Computed values

monoclinic indium gallium zinc oxide (space group P2/m), Ga antisite on the Zn site, Ga and Zn ordered in rows, charge +1, atom: Zn with 5 O at 1.95 to 2.42 Å, 3.3 Å from the defect by r²SCAN -> ground-state q_Bader(Zn) 1.32 e, change in Zn Bader charge relative to the perfect crystal -0.01 e
zinc monoxide, Li incorporated on the Zn sublattice complexed with S incorporated on the O sublattice, charge state -1 by r²SCAN -> average partial charge from Bader analysis of 2 zinc atoms 3.9 Å away from the defect center 1.26 e